Calculated properties

Task: estimate the GGA-PBEsol result for AgInSiSe4 [I-4, no. 82].
Answer: lowest optical-branch frequency at the BZ center (negative for an imaginary mode) 47.83 cm-1

Q: What does DFT-LDA give for ZrRuMnAl [F-43m, no. 216] (uniaxial strain ε = +0.8% along [001])?
A: The calculated bandgap is 0.00 eV.

Q: What does r2SCAN+rVV10 give for MoReTe4 [P-6m2, no. 187] (pressure: 6 GPa)?
A: The N(E) within ~0.2 eV of EF is 0.568 states/eV per atom.

Q: What does SevenNet-l3i5 (machine-learned potential) give for CaPdBN [P4/nmm, no. 129]?
A: The V/N is 13.8 Å^3/atom.

Q: What does GGA-PBEsol give for Y3Au2Ag3 [P-62m] (+1% uniaxial strain along [11-20])?
A: The V/N is 21.9 Å^3/atom.

Q: What does HSE06 hybrid DFT give for Mg2LaTaO6 [R-3, no. 148] (uniaxial strain ε = +1% along [11-20])?
A: The length of lattice vector a is 5.566 Å, the c is 14.28 Å, the density is 6.000 g/cm3, the nearest-neighbor distance averaged over all atoms is 2.041 Å, the minimum distance from Ta to its nearest neighbors is 1.995 Å and the largest Ta–ligand distance in the first coordination shell is 1.999 Å.

Q: What does MACE-MPA-0 (machine-learned potential) give for Ti2O3 [Ia-3]?
A: The arithmetic mean of the Voigt and Reuss shear moduli is 36.35 GPa, the polycrystalline Young's modulus (Hill) is 101.6 GPa, the elastic constant C11 is 211.9 GPa, the elastic constant C12 is 143.3 GPa, the elastic constant C44 is 37.77 GPa and the Hill-averaged Poisson ratio is 0.398.
As measured, Ti2O3 (α-Al2O3 type, R-3c) has a shear modulus of 94.51 GPa (296 K, Hill average of single-crystal constants, ultrasonic pulse) and a Poisson's ratio of 0.303 (300 K, Hill average of single-crystal constants, ultrasonic pulse).

Q: What does PET-MAD-S 1.6 (machine-learned potential) give for Pt2SbN3 [P2_1, no. 4] (remark: doubtful: it relaxed to a cell whose proportions differ from the given one's by over 8%)?
A: The bulk modulus B0 is 93 GPa.